Calculated properties

Within rev-vdW-DF2, cyclo-CH2CH2CH2CH2CH2CH adsorbed on Co(0001) is found to have a d(C_ads–Co_surf), shortest of 2.10 Å, a d(H_ads–Co_surf), shortest of 1.76 Å, a C-H bond length of the adsorbed species of 1.16 Å and a max. C-C bond length (adsorbate) of 1.54 Å.